Pt2Rh7 (0001) surface (space group P-31m, trigonal), thickness t = 13.2 Å | MACE-MPA-0 (machine-learned potential) | specific surface energy: 2.06 J m-2
ZnAg2Sr (11-20) surface (space group R3m, rhombohedral), thickness t = 6.8 Å | SevenNet-l3i5 (machine-learned potential) (remark: doubtful: the cells may differ in a second way, such as a distortion that only some of them made, so their differences needn't come from the stated change) | specific surface energy: 0.53 J m-2
CdAs2 (001) surface (space group P21/c, monoclinic), thickness t = 8.2 Å | DFT (LDA) (remark: doubtful: it includes the strain energy of another functional's geometry) | specific surface energy: 0.50 J m-2
FeCr4Nb5 (101) surface (space group P4/mmm, tetragonal), thickness t = 12.0 Å | SevenNet-l3i5 (machine-learned potential) | specific surface energy: 2.28 J m-2
AgBiSTe (space group P4/nmm), (100) surface, 7.0 Å film | r2SCAN+SOC (remark: doubtful: it includes the strain energy of another functional's geometry) | specific surface energy: 0.29 J m-2
NiIr3 (11-20) surface (space group P-6m2, hexagonal), thickness t = 6.7 Å | MACE-MPA-0 (machine-learned potential) | specific surface energy: 2.61 J m-2
InCdAgSe3 (010) surface (space group Cm, monoclinic), thickness t = 6.4 Å | r2SCAN+SOC (remark: doubtful: it includes the strain energy of another functional's geometry) | specific surface energy: 0.37 J m-2
ordered Sr1.5Ca0.5Zn (110) surface (space group P4/mmm, tetragonal), thickness t = 5.5 Å | HSE12s (remark: doubtful: it includes the strain energy of another functional's geometry) | specific surface energy: 0.44 J m-2
ZnPt4Sc5 (110) surface (space group P4/mmm, tetragonal), thickness t = 9.4 Å | DFT-HSE06 (remark: doubtful: it includes the strain energy of another functional's geometry) | specific surface energy: 1.32 J m-2
TiSrSb2 (11-20) surface (space group R-3m, rhombohedral), thickness t = 6.2 Å | PET-OMAD-S (machine-learned potential) | specific surface energy: 0.72 J m-2
Pd2Pt3Fe4 (100) surface (space group C2/m, monoclinic), thickness t = 8.0 Å | vdW-DF-cx (remark: doubtful: it includes the strain energy of another functional's geometry) | specific surface energy: 2.49 J m-2
Nb2NiGe2 (space group C2/m), (001) surface, 8.2 Å film | vdW-DF3-opt1 (remark: doubtful: it includes the strain energy of another functional's geometry) | specific surface energy: 2.09 J m-2